Calculated properties

r²SCAN on HSE06 geometries run on rutile tin dioxide, Ga-for-Sn substitution paired with a Nb-for-Sn substitution, charge +1, spin 1/2, about Cs symmetry, nucleus: Sn with 6 O at 2.06 to 2.07 Å, 4.67 Å from the atom with the most spin (remark: the isotropic part lacks core polarization) finished: a_iso(¹¹⁹Sn) = 20.7 MHz, anisotropic part (A∥ − a)/2 of the ¹¹⁹Sn hyperfine interaction = 0.46 MHz